crystal & case & theory & remark & result \\
\hline
bare AlN(10$\bar{1}$0) surface & O atom (bonded to H and C; donating an H bond to N) of intact adsorbed HCOOH, coverage 1.08 per nm² & HSE06 ΔSCF on r2SCAN+rVV10 geometries & its lab check passed, but had no case like this; at best metastable, as a reacted form is lower & binding energy E$_b$ of the oxygen 1s level with respect to the vacuum level of the surface without adsorbates (calibrated to one measured line) 536.74 eV \\
(2×1)-reconstructed Si$_{0.5}$Ge$_{0.5}$(100) with each dimer atom capped by a single H & O atom (in C5H11O2; bonded to C, and to Si of the surface) of reacted tBuCOOH (turned into C5H11O2 (with H from the slab, on Si)), coverage 0.82 per nm² & r2SCAN ΔSCF on r2SCAN+rVV10 geometries & one random arrangement of the alloy; other products may be lower & binding energy E$_b$ of the oxygen 1s level with respect to the vacuum level of the surface without adsorbates (calibrated to one measured line) 536.26 eV \\
TiN(001)/m-HfO$_2$(010)/TiN(001) stack with 3.7 extra O atoms per nm² & O atom (bonded to 1 Ti at 2.08 Å and 3 Hf at 2.19 to 2.25 Å; 2.8 Å from the defect's centre; 2.1 Å into the monoclinic HfO2(010) from the electrode's outer plane) at an O vacancy (2.0 Å into the monoclinic HfO2(010) from the electrode's outer plane) in a stack & r2SCAN ΔSCF & atoms' shifts narrowly missed their lab check; one small model of the interface; includes a wider rearrangement of the stack; atoms move off their sites; the defect has rebonded away from its first site; the oxide's binding energies are probably too high & O 1s binding energy relative to the Fermi level, calibrated to one measured line 530.72 eV \\
(101) surface of α-cristobalite SiO$_2$ with a single-silanol density of 4.9 nm⁻² & surface O atom (bonded to H and Si, and to Hf of the adsorbate; level with the adsorbate-free surface's top heavy atom) beside the adsorbed product of the step O-Hf(NEt2)3* → O-HfH(NEt2)2* + EtN=CHMe (earlier: Hf(NEt2)4 binds at O-H and loses NEt2 as HNEt2), coverage 0.61 per nm² & HSE06 ΔSCF on r2SCAN+rVV10 geometries & its lab check passed, but had no case like this; the product may have lower forms & binding energy E$_b$ of the oxygen 1s level with respect to the vacuum level of the surface without adsorbates (calibrated to one measured line) 538.86 eV; O 1s relative binding energy (substrate line set to zero) 0.91 eV \\